Computed values

| compound | symmetry | system | method | remark | enthalpy of formation [eV per atom] |
|---|---|---|---|---|---|
| monoclinic Cd2PdK2Cl8 | C2/m | - | HSE | doubtful: it includes the strain energy of another functional's geometry | -1.36 |
| monoclinic HgAg2SiSe2Te2 | Cm | Cm order with 50% unlike pairs | r²SCAN | - | -0.21 |
| tetragonal Al3Ni2Ru | P4/mmm | - | LDA | doubtful: it includes the strain energy of another functional's geometry | -0.68 |
| HfZrTi2As2 | Cmmm | - | AM05 | doubtful: it includes the strain energy of another functional's geometry | -1.01 |
| monoclinic Cu4CaBaO6 | P21/m | - | BEEF-vdW | - | -1.38 |
| orthorhombic Pt2Nb3W3 | Pmm2 | - | r2SCAN+SOC | - | -0.20 |
| hexagonal AlPd3 | P63/mmc | - | OFR2 | - | -0.59 |
| CdN4H8Cl2 | C2/m | - | PET-OMat-S+D3(BJ) (machine-learned potential) | - | -0.50 |